1. chlorine-modified In2O3(111) (bixbyite, bare starting surface, 6.8 substitutions/nm², each replacing one O with 2 Cl), periodic surface cell, 1.78 nm² in area: r²SCAN+rVV10 (remark: a rebuilt layer, which a real surface needn't reach; from a provisional projection) ⟨ICOHP⟩ of Cl–In bonds, added Cl bound to 3 In -2.53 eV, mean Cl-In bond order (ICOBI) for added Cl bonded to 3 In 0.34
2. HCl-covered InP(110) (6.1 HCl/nm², initially bare), periodic surface cell, 1.47 nm² in area: r²SCAN+rVV10 (remark: a rebuilt layer, which a real surface needn't reach; from a provisional projection) ⟨ICOHP⟩ of Cl–In bonds, added Cl bound to 1 In -5.26 eV, mean Cl-In bond order (ICOBI) for added Cl bonded to 1 In 0.78